Calculated properties

Within rev-vdW-DF2, beta-oxygen is found to have a cell volume per atom of 17.2 Å³ per atom.
Within LDA, CS2 (carbon disulfide) (Cmce) is found to have a cell volume per atom of 21.8 Å³ per atom.
CuBSSe (Cc) (at 4 GPa) was studied in r2SCAN, where its cell volume per atom equals 14.9 Å³ per atom.
Within rVV10, CrIrTe (Cmcm) (at 4 GPa) is found to have a cell volume per atom of 19.5 Å³ per atom.